Computed values

Calculations on ScNbGa [P4/nmm] with r2SCAN yield a Ga 4p PDOS per atom integrated over occupied states of 2.6 and a gallium 4p band centre (filled states only, Fermi level at zero) of -1.91 eV.
Calculations on NaGeO(AsO$_{4}$) [C2/c] with r2SCAN yield an As 4p PDOS per atom integrated over occupied states of 1.2, a mean energy of the filled arsenic 4p states measured from the valence band edge of -5.20 eV, an O 2p PDOS per atom integrated over occupied states of 5.0 and a mean energy of the filled oxygen 2p states measured from the valence band edge of -2.66 eV.
With r2SCAN, we obtain for NaYGe$_{2}$O$_{6}$ [C2/c] an O 2p PDOS per atom integrated over occupied states of 5.0 and a mean energy of the filled oxygen 2p states measured from the valence band edge of -1.77 eV.
With r2SCAN, we obtain for Ca$_{2}$Pt$_{5}$Ga$_{4}$ [Fmmm] a Pt 5d PDOS per atom integrated over occupied states of 9.1, a platinum 5d band centre (filled states only, Fermi level at zero) of -3.74 eV, a Ga 4s PDOS per atom integrated over occupied states of 1.3, a gallium 4s band centre (filled states only, Fermi level at zero) of -7.12 eV, a Ga 4p PDOS per atom integrated over occupied states of 2.3 and a gallium 4p band centre (filled states only, Fermi level at zero) of -3.80 eV.
With r2SCAN, we obtain for W$_{3}$Co$_{20}$B$_{6}$ [Fm$\bar{3}$m] a W 5d PDOS per atom integrated over occupied states of 4.9, a tungsten 5d band centre (filled states only, Fermi level at zero) of -3.63 eV, a Co 3d PDOS per atom integrated over occupied states of 7.8, a cobalt 3d band centre (filled states only, Fermi level at zero) of -2.60 eV, a B 2p PDOS per atom integrated over occupied states of 2.8 and a boron 2p band centre (filled states only, Fermi level at zero) of -4.79 eV.
With r2SCAN, we obtain for CaMg$_{7}$Zn$_{5}$ [Imm2] a Zn 3d PDOS per atom integrated over occupied states of 10 and a zinc 3d band centre (filled states only, Fermi level at zero) of -7.57 eV.
With r2SCAN, we obtain for ScNbSi2 [P2/c] a Sc 3d PDOS per atom integrated over occupied states of 2.1, a scandium 3d band centre (filled states only, Fermi level at zero) of -2.25 eV, a Nb 4d PDOS per atom integrated over occupied states of 4.5, a niobium 4d band centre (filled states only, Fermi level at zero) of -2.53 eV, a Si 3p PDOS per atom integrated over occupied states of 2.9 and a silicon 3p band centre (filled states only, Fermi level at zero) of -3.99 eV.
Calculations on Zr6As2N [C2/m] with r2SCAN yield a N 2p PDOS per atom integrated over occupied states of 4.1 and a nitrogen 2p band centre (filled states only, Fermi level at zero) of -4.91 eV.
With r2SCAN, we obtain for CeMoN$_{3}$ [Pnma] a Ce 5d PDOS per atom integrated over occupied states of 1.5, a cerium 5d band centre (filled states only, Fermi level at zero) of -4.25 eV, a Ce 4f PDOS per atom integrated over occupied states of 1.0, a cerium 4f band centre (filled states only, Fermi level at zero) of -1.84 eV, a Mo 4d PDOS per atom integrated over occupied states of 3.8 and a molybdenum 4d band centre (filled states only, Fermi level at zero) of -4.64 eV.
With r2SCAN, we obtain for Y$_{2}$SnGe$_{2}$ [Cmmm] an Y 4d PDOS per atom integrated over occupied states of 2.1, an yttrium 4d band centre (filled states only, Fermi level at zero) of -2.54 eV, a Sn 5s PDOS per atom integrated over occupied states of 1.5, a tin 5s band centre (filled states only, Fermi level at zero) of -7.08 eV, a Sn 5p PDOS per atom integrated over occupied states of 2.7 and a tin 5p band centre (filled states only, Fermi level at zero) of -2.65 eV.
Calculations on Pd8BiAs2 [P-1] with r2SCAN yield an As 4s PDOS per atom integrated over occupied states of 1.6, an arsenic 4s band centre (filled states only, Fermi level at zero) of -12.07 eV, an As 4p PDOS per atom integrated over occupied states of 3.4 and an arsenic 4p band centre (filled states only, Fermi level at zero) of -4.85 eV.
With r2SCAN, we obtain for HfNi$_{6}$Ga [P4/mmm] a Ga 4p PDOS per atom integrated over occupied states of 2.5 and a gallium 4p band centre (filled states only, Fermi level at zero) of -4.34 eV.
Calculations on SeI3 [C2/m] with r2SCAN+rVV10 yield a Se 4p PDOS per atom integrated over occupied states of 3.9, a mean energy of the filled selenium 4p states measured from the valence band edge of -3.61 eV, an I 5p PDOS per atom integrated over occupied states of 5.0 and a mean energy of the filled iodine 5p states measured from the valence band edge of -1.98 eV.
With r2SCAN, we obtain for V$_{3}$Fe$_{4}$Zn [R$\bar{3}$m] a V 3d PDOS per atom integrated over occupied states of 4.0, a vanadium 3d band centre (filled states only, Fermi level at zero) of -2.39 eV, a Fe 3d PDOS per atom integrated over occupied states of 6.7, an iron 3d band centre (filled states only, Fermi level at zero) of -2.97 eV, a Zn 3d PDOS per atom integrated over occupied states of 9.9 and a zinc 3d band centre (filled states only, Fermi level at zero) of -7.43 eV.
With r2SCAN, we obtain for Gd$_{3}$Y$_{5}$O$_{12}$ [P1] an O 2p PDOS per atom integrated over occupied states of 4.9 and a mean energy of the filled oxygen 2p states measured from the valence band edge of -1.52 eV.
Calculations on RhVTe$_{4}$ [Cm] with r2SCAN+rVV10 yield a Rh 4d PDOS per atom integrated over occupied states of 8.3, a rhodium 4d band centre (filled states only, Fermi level at zero) of -2.93 eV, a V 3d PDOS per atom integrated over occupied states of 3.9, a vanadium 3d band centre (filled states only, Fermi level at zero) of -1.59 eV, a Te 5s PDOS per atom integrated over occupied states of 1.8 and a tellurium 5s band centre (filled states only, Fermi level at zero) of -11.36 eV.
Calculations on KLaSe$_{2}$ [R$\bar{3}$m] with r2SCAN+rVV10 yield a K 3p PDOS per atom integrated over occupied states of 6.0, a mean energy of the filled potassium 3p states measured from the valence band edge of -12.74 eV, a La 5d PDOS per atom integrated over occupied states of 1.7, a La 4f PDOS per atom integrated over occupied states of 0.2, a mean energy of the filled lanthanum 4f states measured from the valence band edge of -0.58 eV and a Se 4p PDOS per atom integrated over occupied states of 4.9.
With r2SCAN, we obtain for TiV$_{2}$Sb [Ama2] a Sb 5p PDOS per atom integrated over occupied states of 3.7 and an antimony 5p band centre (filled states only, Fermi level at zero) of -4.32 eV.
With r2SCAN+rVV10, we obtain for C10H8AgN3O2 [P2/c] an Ag 4d PDOS per atom integrated over occupied states of 9.8, a mean energy of the filled silver 4d states measured from the valence band edge of -2.70 eV, a C 2p PDOS per atom integrated over occupied states of 2.6, a mean energy of the filled carbon 2p states measured from the valence band edge of -6.33 eV, an O 2p PDOS per atom integrated over occupied states of 4.5 and a mean energy of the filled oxygen 2p states measured from the valence band edge of -4.76 eV.
With r2SCAN, we obtain for Y4RuAu3 [P4/mmm] an Y 4d PDOS per atom integrated over occupied states of 2.1, an yttrium 4d band centre (filled states only, Fermi level at zero) of -2.46 eV, a Ru 4d PDOS per atom integrated over occupied states of 7.5, a ruthenium 4d band centre (filled states only, Fermi level at zero) of -1.76 eV, an Au 5d PDOS per atom integrated over occupied states of 9.6 and a gold 5d band centre (filled states only, Fermi level at zero) of -5.11 eV.
Calculations on Na$_{2}$Au$_{2}$Si [C2/c] with r2SCAN yield an Au 5d PDOS per atom integrated over occupied states of 9.7, a gold 5d band centre (filled states only, Fermi level at zero) of -5.07 eV, a Si 3p PDOS per atom integrated over occupied states of 3.3 and a silicon 3p band centre (filled states only, Fermi level at zero) of -3.15 eV.
Calculations on Fe2Ni9Ga [P4/mmm] with r2SCAN yield a Ga 4p PDOS per atom integrated over occupied states of 2.6 and a gallium 4p band centre (filled states only, Fermi level at zero) of -4.42 eV.
Calculations on Ba4WN4Cl2 [P21/m] with r2SCAN+rVV10 yield a Ba 5p PDOS per atom integrated over occupied states of 6.0, a mean energy of the filled barium 5p states measured from the valence band edge of -12.15 eV, a W 5d PDOS per atom integrated over occupied states of 3.9, a mean energy of the filled tungsten 5d states measured from the valence band edge of -2.87 eV, a N 2p PDOS per atom integrated over occupied states of 4.4 and a mean energy of the filled nitrogen 2p states measured from the valence band edge of -1.50 eV.
Calculations on Fe4Rh5Pt [P4/mmm] with r2SCAN yield a Fe 3d PDOS per atom integrated over occupied states of 6.4, an iron 3d band centre (filled states only, Fermi level at zero) of -3.96 eV, a Rh 4d PDOS per atom integrated over occupied states of 8.4, a rhodium 4d band centre (filled states only, Fermi level at zero) of -3.13 eV, a Pt 5d PDOS per atom integrated over occupied states of 9.0 and a platinum 5d band centre (filled states only, Fermi level at zero) of -2.92 eV.
Calculations on Ni$_{2}$RhTe$_{3}$ [P2$_{1}$/m] with r2SCAN+rVV10 yield a Ni 3d PDOS per atom integrated over occupied states of 8.9, a nickel 3d band centre (filled states only, Fermi level at zero) of -2.17 eV, a Rh 4d PDOS per atom integrated over occupied states of 8.3, a rhodium 4d band centre (filled states only, Fermi level at zero) of -2.86 eV, a Te 5s PDOS per atom integrated over occupied states of 1.8 and a tellurium 5s band centre (filled states only, Fermi level at zero) of -11.99 eV.
With r2SCAN, we obtain for Pd3Au4Zn2 [Immm] a Pd 4d PDOS per atom integrated over occupied states of 9.5, a palladium 4d band centre (filled states only, Fermi level at zero) of -2.48 eV, an Au 5d PDOS per atom integrated over occupied states of 9.8, a gold 5d band centre (filled states only, Fermi level at zero) of -4.35 eV, a Zn 3d PDOS per atom integrated over occupied states of 10 and a zinc 3d band centre (filled states only, Fermi level at zero) of -7.46 eV.
With r2SCAN+rVV10, we obtain for AgSn$_{2}$SbSe$_{4}$ [P2/m] an Ag 4d PDOS per atom integrated over occupied states of 9.9, a silver 4d band centre (filled states only, Fermi level at zero) of -3.87 eV, a Sn 5s PDOS per atom integrated over occupied states of 1.9, a tin 5s band centre (filled states only, Fermi level at zero) of -6.21 eV, a Sn 5p PDOS per atom integrated over occupied states of 1.8 and a Sb 5s PDOS per atom integrated over occupied states of 1.9.
With r2SCAN, we obtain for Ti$_{3}$Cu$_{2}$O [P4$_{1}$32] a Ti 3d PDOS per atom integrated over occupied states of 2.9, a titanium 3d band centre (filled states only, Fermi level at zero) of -1.73 eV, a Cu 3d PDOS per atom integrated over occupied states of 9.7, a copper 3d band centre (filled states only, Fermi level at zero) of -3.33 eV, an O 2p PDOS per atom integrated over occupied states of 4.9 and an oxygen 2p band centre (filled states only, Fermi level at zero) of -7.37 eV.
With r2SCAN+rVV10, we obtain for C$_{7}$H$_{8}$O$_{3}$S [P2$_{1}$2$_{1}$2$_{1}$] a C 2p PDOS per atom integrated over occupied states of 2.6, a mean energy of the filled carbon 2p states measured from the valence band edge of -5.57 eV, a H 1s PDOS per atom integrated over occupied states of 0.6, a mean energy of the filled hydrogen 1s states measured from the valence band edge of -6.03 eV, an O 2p PDOS per atom integrated over occupied states of 4.4 and a mean energy of the filled oxygen 2p states measured from the valence band edge of -4.82 eV.
Calculations on La6Ir2PtN [P21/c] with r2SCAN yield a Pt 5d PDOS per atom integrated over occupied states of 8.9, a platinum 5d band centre (filled states only, Fermi level at zero) of -3.87 eV, a N 2p PDOS per atom integrated over occupied states of 3.9 and a nitrogen 2p band centre (filled states only, Fermi level at zero) of -2.91 eV.
With r2SCAN+rVV10, we obtain for Rb3Tl2NpSe6 [C2/m] a Rb 4p PDOS per atom integrated over occupied states of 6.0, a rubidium 4p band centre (filled states only, Fermi level at zero) of -11.31 eV, a Tl 6s PDOS per atom integrated over occupied states of 1.4, a thallium 6s band centre (filled states only, Fermi level at zero) of -5.63 eV, a Tl 6p PDOS per atom integrated over occupied states of 1.4 and a Np 6d PDOS per atom integrated over occupied states of 2.3.
With r2SCAN+rVV10, we obtain for CsNaNpTe3 [P21/m] a Cs 5p PDOS per atom integrated over occupied states of 6.0, a mean energy of the filled cesium 5p states measured from the valence band edge of -8.19 eV, a Np 6d PDOS per atom integrated over occupied states of 2.3, a Np 5f PDOS per atom integrated over occupied states of 4.0, a mean energy of the filled neptunium 5f states measured from the valence band edge of -0.85 eV and a Te 5s PDOS per atom integrated over occupied states of 1.7.